First-principles data

Q: What does harmonic transition-state theory on RPBE//rev-vdW-DF2 give for the reaction Ru(C6H6)(chd)* → Ru(cyclo[CCHCHCHCHCH])(chd)* + H* on Ru(10-15) precovered with 1.2 chd per nm² (1.69 nm² cell, chd: 1,3-cyclohexadiene) (remark: an adsorbate's ring lies on the surface, and has nearly left its metal; may be too fast, as any rise to the separated fragments isn't counted)?
A: The log10 of the forward rate constant in s⁻¹ (200 °C) is 3.3, the log10 of the forward rate constant in s⁻¹ (300 °C) is 5.0 and the log10 of the forward rate constant in s⁻¹ (400 °C) is 6.2.

Task: estimate the harmonic transition-state theory on optB88-vdW//rev-vdW-DF2 result for ligand dissociation IrO(acac)* → acac* + IrO* on the (100) facet of Ir (acac: acetylacetonate) (remark: the same calculation in rev-vdW-DF2 missed its lab check on barriers; the barrier may be too low, as DFT didn't follow the whole path).
Answer: log10 of the forward rate constant in s⁻¹ (200 °C) 3.4, log10 of the forward rate constant in s⁻¹ (300 °C) 5.1, log10 of the forward rate constant in s⁻¹ (400 °C) 6.3 and log10 of the backward rate constant in s⁻¹ (300 °C, per site at unit coverages) -4.4

Task: estimate the harmonic transition-state theory on r²SCAN+rVV10//rev-vdW-DF2 result for the decomposition of surface-bound CH3CH(CH3)OH to surface-bound CH3CH(CH3)O and H on Rh(111) with 6.0 coadsorbed Cl atoms per nm² (supercell area of 1.01 nm²) (remark: the same calculation in rev-vdW-DF2 missed its lab check on clean surfaces' barriers; the slab's lower magnetic state isn't used; may be too fast, as any rise to the separated fragments isn't counted).
Answer: log10 of the forward rate constant in s⁻¹ (200 °C) 1.4, log10 of the forward rate constant in s⁻¹ (300 °C) 3.3 and log10 of the forward rate constant in s⁻¹ (400 °C) 4.7

Q: What does harmonic transition-state theory on rev-vdW-DF2 give for the reaction HfCp2(NH)Cl* → HfCp2NCl* + H* on Hf/N-terminated HfN(100) (remark: this method missed its lab check on barriers; the barrier may be too low, as DFT didn't follow the whole path; the barrier may be far too high, as the path may not begin at the reactant's lowest pose)?
A: The log10 of the forward rate constant in s⁻¹ (200 °C) is -3.1, the log10 of the forward rate constant in s⁻¹ (300 °C) is -0.2, the log10 of the forward rate constant in s⁻¹ (400 °C) is 1.7 and the log10 of the backward rate constant in s⁻¹ (300 °C, per site at unit coverages) is 0.6.

Task: estimate the harmonic transition-state theory on optB88-vdW//rev-vdW-DF2 result for the reaction Ni(Me-amd)2* → Ni(Me-amd)* + Me-amd* on Al/Ni-terminated NiAl(110) precovered with 1.8 CH3CH(CH2)CH3 per nm² (1.64 nm² cell, Me-amd: N,N'-dimethylacetamidinate) (remark: the same calculation in rev-vdW-DF2 missed its lab check on clean surfaces' barriers; may be too fast, as any rise to the separated fragments isn't counted).
Answer: log10 of the forward rate constant in s⁻¹ (200 °C) 5.2, log10 of the forward rate constant in s⁻¹ (300 °C) 6.8, log10 of the forward rate constant in s⁻¹ (400 °C) 7.9 and log10 of the reaction probability per collision from the gas (300 °C, if the layer doesn't block it) 0.0

Q: What does harmonic transition-state theory on rev-vdW-DF2 give for the splitting of surface-bound SiH2Cl2 into surface-bound SiH2Cl and Cl on the Ni/Si-terminated (111) face of NiSi already carrying 2.6 PF3 adsorbates per square nanometer (supercell area of 1.16 nm²) (remark: this method missed its lab check on clean surfaces' barriers; the saddle is mainly another motion than the bond's breaking)?
A: The log10 of the forward rate constant in s⁻¹ (200 °C) is 6.0, the log10 of the forward rate constant in s⁻¹ (300 °C) is 7.1, the log10 of the forward rate constant in s⁻¹ (400 °C) is 7.8, the log10 of the backward rate constant in s⁻¹ (300 °C, per site at unit coverages) is -4.7 and the log10 of the reaction probability per collision from the gas (300 °C, if the layer doesn't block it) is -6.3.

Task: estimate the harmonic transition-state theory on r²SCAN+rVV10//rev-vdW-DF2 result for *HCOOH → *COOH + *H on N(CH3)2*-precovered Mo(321), 3.6 N(CH3)2* nm⁻² (supercell area of 1.11 nm²) (remark: the same calculation in rev-vdW-DF2 missed its lab check on clean surfaces' barriers).
Answer: log10 of the forward rate constant in s⁻¹ (200 °C) 12.8, log10 of the forward rate constant in s⁻¹ (300 °C) 12.9, log10 of the forward rate constant in s⁻¹ (400 °C) 13.0 and log10 of the backward rate constant in s⁻¹ (300 °C, per site at unit coverages) 3.1

Q: What does harmonic transition-state theory on RPBE//rev-vdW-DF2 give for the reaction Cu(cod)* → Cu* + cod* on Al/Cu-terminated θ-CuAl2(101) (cod: 1,5-cyclooctadiene) (remark: the saddle has no imaginary mode on a rigid slab; an earlier saddle may be higher)?
A: The log10 of the forward rate constant in s⁻¹ (200 °C) is 12.7, the log10 of the forward rate constant in s⁻¹ (300 °C) is 12.7, the log10 of the forward rate constant in s⁻¹ (400 °C) is 12.7 and the log10 of the backward rate constant in s⁻¹ (300 °C, per site at unit coverages) is 11.4.

Task: estimate the harmonic transition-state theory on RPBE//rev-vdW-DF2 result for the reaction TiCpCl* → Ti(Cp)* + Cl* on Si/Ti-terminated C54-TiSi2(131) (axes a < b < c).
Answer: log10 of the forward rate constant in s⁻¹ (200 °C) 2.4, log10 of the forward rate constant in s⁻¹ (300 °C) 4.3, log10 of the forward rate constant in s⁻¹ (400 °C) 5.6 and log10 of the backward rate constant in s⁻¹ (300 °C, per site at unit coverages) 9.2

Task: estimate the harmonic transition-state theory on rev-vdW-DF2 result for the reaction Ru(acac)2* → Ru(acac)* + acac* on Al/Ru-terminated RuAl(110) (acac: acetylacetonate) (remark: this method missed its lab check on barriers; a much lower path may exist; DFT didn't follow the whole path).
Answer: log10 of the forward rate constant in s⁻¹ (200 °C) -4.3, log10 of the forward rate constant in s⁻¹ (300 °C) -1.2, log10 of the forward rate constant in s⁻¹ (400 °C) 1.0 and log10 of the backward rate constant in s⁻¹ (300 °C, per site at unit coverages) -4.4

Q: What does harmonic transition-state theory on optB88-vdW//rev-vdW-DF2 give for the reaction Al(CH3CH(CH2)CH3)Cl2* → AlCl2* + CH3CH(CH2)CH3* on Al/Cu-terminated η2-CuAl(001) (axes b < c < a) (remark: the same calculation in rev-vdW-DF2 missed its lab check on barriers)?
A: The log10 of the forward rate constant in s⁻¹ (200 °C) is 6.8, the log10 of the forward rate constant in s⁻¹ (300 °C) is 7.9, the log10 of the forward rate constant in s⁻¹ (400 °C) is 8.6, the log10 of the backward rate constant in s⁻¹ (300 °C, per site at unit coverages) is 9.9 and the log10 of the reaction probability per collision from the gas (300 °C) is 0.0.

Task: estimate the harmonic transition-state theory on rev-vdW-DF2 result for the reaction cyclo[CH2CH2CH2CH2CH2CH]* → cyclo[CH2CH2CH2CH2CHCH]* + H* on Mo/Si-terminated tetragonal MoSi2(110) (remark: this method missed its lab check on barriers; the barrier may be too low, as DFT didn't follow the whole path).
Answer: log10 of the forward rate constant in s⁻¹ (200 °C) 6.8, log10 of the forward rate constant in s⁻¹ (300 °C) 8.0, log10 of the forward rate constant in s⁻¹ (400 °C) 8.8 and log10 of the backward rate constant in s⁻¹ (300 °C, per site at unit coverages) 5.4